{"compound": "amorphous phase of In-Ga-Zn-O with 1:3:2 cation stoichiometry", "system": "O atom (bonded to 1 In, 1 Ga and 2 Zn at 1.93 to 2.32 Å), sample 1, generated by quenching, no defect introduced", "method": "LAK on r2SCAN geometries", "remark": "such values missed their lab check; a learned potential made the glass", "quadrupole coupling C_Q of ¹⁷O [MHz]": -4.17}